[DFT (r2SCAN)] AgCu₄Al₃ (space group Pmma), neutral aluminum-on-silver antisite (AlAg), 32 atoms/cell: mean outward shift of the defect site's first shell of neighbours = -0.047 Å, largest shift of a host atom = 0.123 Å
[DFT (PBEsol)] Ca₃Cu₈Ga₃ (space group P1̄), neutral vacant calcium site (VCa) (4-fold site), 28 atoms/cell (remark: doubtful: the result may have an error that comes from the set-up or the analysis): mean outward shift of the defect site's first shell of neighbours = -0.204 Å
[DFT (r2SCAN)] ScIn₂AlN₄ (space group P3m1), neutral vacant aluminum site (VAl), 32 atoms/cell: mean outward shift of the defect site's first shell of neighbours = 0.328 Å, largest shift of a host atom = 0.362 Å
[DFT (r2SCAN)] Zr₁₀Ga₃Bi₃ (space group P6̄2m), neutral vacant zirconium site (VZr) (next to 2 Bi, 3 Ga and 10 Zr), 32 atoms/cell: mean outward shift of the defect site's first shell of neighbours = 0.009 Å, largest shift of a host atom = 0.145 Å
[DFT (r2SCAN)] In₆AlPSb₆ (space group P1), neutral aluminum-on-antimony antisite (AlSb) (site 4 of 6), 28 atoms/cell: mean outward shift of the defect site's first shell of neighbours = -0.126 Å, largest shift of a host atom = 0.188 Å
[DFT (r2SCAN)] GaAl₄NAs₄ (space group Cm), neutral vacant aluminum site (VAl) (site 1 of 4), 50 atoms/cell: mean outward shift of the defect site's first shell of neighbours = -0.244 Å, largest shift of a host atom = 0.398 Å
[DFT (r2SCAN)] Cd3SnS4 (space group P4/mmm), neutral Sn-on-Cd antisite (site 2 of 2), 32-atom cell: mean outward shift of the defect site's first shell of neighbours = 0.068 Å, largest shift of a host atom = 0.106 Å
[DFT (PBEsol)] Mg₁₄NiSn (space group P6̄m2), neutral vacant magnesium site (VMg) (next to 10 Mg and 2 Ni), 32 atoms/cell: mean outward shift of the defect site's first shell of neighbours = -0.138 Å, largest shift of a host atom = 0.559 Å
[DFT (r2SCAN)] Fe₂CoPt₃Ni₂ (space group Pmmm), neutral vacant platinum site (VPt) (next to 4 Fe, 4 Ni and 4 Pt), 32 atoms/cell: mean outward shift of the defect site's first shell of neighbours = -0.034 Å, largest shift of a host atom = 0.072 Å
[hybrid DFT (HSE06)] Ca₂MnWN₄ (space group Pmn2₁), neutral vacant nitrogen site (VN) (site 2 of 3), 32 atoms/cell: mean outward shift of the defect site's first shell of neighbours = 0.254 Å, largest shift of a host atom = 0.421 Å
[DFT (r2SCAN)] CdRh2O4 (space group Fd-3m), neutral Rh vacancy, 28-atom cell: mean outward shift of the defect site's first shell of neighbours = 0.238 Å, largest shift of a host atom = 0.324 Å
[DFT (r2SCAN)] MgInAl (space group P4/nmm), neutral vacant indium site (VIn), 54 atoms/cell: mean outward shift of the defect site's first shell of neighbours = -0.070 Å, largest shift of a host atom = 0.193 Å
[hybrid DFT (HSE06)] SrAlVO₅ (space group C2/c), neutral vanadium-on-strontium antisite, 32 atoms/cell: mean outward shift of the defect site's first shell of neighbours = -0.113 Å, largest shift of a host atom = 0.309 Å
[DFT (r2SCAN)] BaPt₄In₆ (space group P6̄m2), neutral indium-on-platinum antisite (InPt) (8-fold site), 33 atoms/cell: mean outward shift of the defect site's first shell of neighbours = 0.120 Å, largest shift of a host atom = 0.170 Å
[DFT (r2SCAN)] HfNb₅C₄ (space group P1̄), neutral hafnium-on-niobium antisite (HfNb) (site 1 of 3), 30 atoms/cell: mean outward shift of the defect site's first shell of neighbours = 0.031 Å, largest shift of a host atom = 0.032 Å
[DFT (r2SCAN)] Sr₄FeSbO₈ (space group Cmmm), neutral vacant oxygen site (VO) (next to 1 Fe), 28 atoms/cell (remark: not the ground state): mean outward shift of the defect site's first shell of neighbours = 0.123 Å, largest shift of a host atom = 0.147 Å
[DFT (r2SCAN)] BaZnO₂ (space group Cmcm), neutral vacant barium site (VBa), 32 atoms/cell: mean outward shift of the defect site's first shell of neighbours = 0.146 Å, largest shift of a host atom = 0.279 Å
[r²SCAN+rVV10] CdSnS₂ (space group P4/mmm), neutral sulfur-on-tin antisite (SSn), 32 atoms/cell: mean outward shift of the defect site's first shell of neighbours = 0.107 Å, largest shift of a host atom = 0.126 Å
[DFT (r2SCAN)] Hf₃Zr₃Nb₂N₈ (space group C2/m), neutral vacant nitrogen site (VN) (site 3 of 4), 48 atoms/cell: mean outward shift of the defect site's first shell of neighbours = 0.038 Å, largest shift of a host atom = 0.127 Å
[DFT (r2SCAN)] ScAg₂Zn (space group P4mm), neutral scandium-on-zinc antisite (ScZn), 32 atoms/cell: mean outward shift of the defect site's first shell of neighbours = 0.029 Å, largest shift of a host atom = 0.190 Å
[DFT (r2SCAN)] Sc3Ti2TaN6 (space group C2/m), neutral Ti vacancy, 36-atom cell: mean outward shift of the defect site's first shell of neighbours = 0.115 Å, largest shift of a host atom = 0.131 Å
[DFT (r2SCAN)] CaPd6As4 (space group P-6m2), neutral Pd vacancy (11-fold site), 33-atom cell: mean outward shift of the defect site's first shell of neighbours = -0.025 Å, largest shift of a host atom = 0.120 Å
[DFT (r2SCAN)] HfVMo14 (space group Cmmm), neutral Mo vacancy (site 2 of 6), 32-atom cell: mean outward shift of the defect site's first shell of neighbours = -0.021 Å, largest shift of a host atom = 0.036 Å
[hybrid DFT (HSE06)] Cd₃SSeTe (space group Pm), neutral vacant selenium site (VSe) (site 2 of 2), 24 atoms/cell: mean outward shift of the defect site's first shell of neighbours = -0.205 Å, largest shift of a host atom = 0.837 Å
[DFT (r2SCAN)] CrRh₆Sn (space group P4/mmm), neutral vacant tin site (VSn), 32 atoms/cell: mean outward shift of the defect site's first shell of neighbours = -0.056 Å, largest shift of a host atom = 0.066 Å
[DFT (r2SCAN)] MgRh₂Al (space group Fm3̄m), neutral vacant magnesium site (VMg), 32 atoms/cell: mean outward shift of the defect site's first shell of neighbours = -0.068 Å, largest shift of a host atom = 0.068 Å
[DFT (r2SCAN)] Pb₅SnS₅Se (space group Pm), neutral vacant sulfur site (VS) (site 3 of 5), 24 atoms/cell: mean outward shift of the defect site's first shell of neighbours = -0.091 Å, largest shift of a host atom = 0.299 Å
[DFT (r2SCAN)] ordered Zr₀.₇₅Ti₀.₂₅N (space group Cmmm), neutral vacant titanium site (VTi), 32 atoms/cell: mean outward shift of the defect site's first shell of neighbours = 0.147 Å, largest shift of a host atom = 0.148 Å
[DFT (r2SCAN)] In₅Al₂P₄Sb₃ (space group Cm), neutral antimony-on-indium antisite (SbIn) (site 1 of 5), 42 atoms/cell: mean outward shift of the defect site's first shell of neighbours = 0.162 Å, largest shift of a host atom = 0.416 Å
[DFT (r2SCAN)] Pd₁₄InSb (space group P4/mmm), neutral vacant palladium site (VPd) (site 1 of 5), 32 atoms/cell: mean outward shift of the defect site's first shell of neighbours = -0.040 Å, largest shift of a host atom = 0.069 Å
[DFT (r2SCAN)] MgTiPdIn (space group P4mm), neutral Mg vacancy, 32-atom cell: mean outward shift of the defect site's first shell of neighbours = -0.029 Å, largest shift of a host atom = 0.145 Å
[DFT (r2SCAN)] TiFeCoGa (space group F4̄3m), neutral vacant cobalt site (VCo), 32 atoms/cell: mean outward shift of the defect site's first shell of neighbours = -0.062 Å, largest shift of a host atom = 0.090 Å